Computed values

the Cu2SrSb2 (110) surface [P4/nmm] (6.8 Å film) was studied in r2SCAN+SOC (remark: doubtful: it includes the strain energy of another functional's geometry), where its surface energy γ equals 0.64 J m-2.

Within BLYP, the (100) surface of Pt3Au2Cu [C2/m] (8.6 Å film) (remark: doubtful) is found to have a DOS within ~0.2 eV of EF of 0.656 states/eV per atom.

Within DFT-PBE, Al4PBi2Sb [I-42m] is found to have an orientationally averaged effective hole mass (harmonic average) of 0.123 mₑ.

Within AM05, the tetragonal tungsten disilicide (110) surface (6.8 Å film) is found to have a DOS within ~0.2 eV of EF of 0.676 states/eV per atom.

A neutral Va_Al center (site 1 of 2) in ordered Sc0.625Al0.375N [Cmm2] (32-atom cell, from the pure elements) was studied in PET-OMat-S (machine-learned potential), where its formation enthalpy equals 7.64 eV.

Within DFT-PBEsol, Na2ZnSnO4 [C2/m] is found to have a formation energy per atom of -1.69 eV per atom.

In the lab, ZrO2 (tetragonal, P42/nmc) shows a mean surface energy of 0.9 J/m² (powder, nanostructure, surface enthalpy, nanocrystalline, area from XRD crystallite size, oxide melt solution calorimetry). Within MACE-MPA-0 (machine-learned potential), the (100) surface of ZrO2 [P42/nmc] (3.6 Å film) is found to have a surface energy γ of 0.82 J m-2.

Within DFT (LDA), a sheet of Bi4S3Se3 is found to have a CBM depth below vacuum of 4.67 eV.

Within LAK, a neutral Va_W center in WZrC [P3m1] (27-atom cell) is found to have a DOS within ~0.4 eV of EF of 0.409 states/eV per atom.

Experimentally, Se (α, blue, hexagonal, P3121) has a density of 4.79 g/cm³ (293 K). selenium [Pm-3m] was studied in DFT-PBEsol, where its a equals 2.787 angstrom, its density ρ equals 6.060 g/cc, its mean nearest-neighbour (NN) spacing equals 2.787 angstrom and its mean interatomic distance between selenium and its 6 nearest neighbouring atoms equals 2.787 angstrom.

Within DFT-PBEsol, a neutral In_i center in AlInScAs3 [P3m1] (24-atom cell, from the pure elements) is found to have a formation enthalpy of 1.33 eV.

A Cu_Pb center in a sheet of Sn3PbO4 (1 in 4) was studied in DFT-PBEsol, where its largest local magnetic moment (spin contribution) equals 0.539 μB.